{"compound": "CsSrBr2Cl", "space_group": "Pm", "method": "rev-vdW-DF2", "remark": "doubtful: the cell and its end members may not have kept one structure", "ΔH_mix relative to CsSrCl3 (Cm) and CsSrBr3 (Cm) [meV/atom]": 0.230}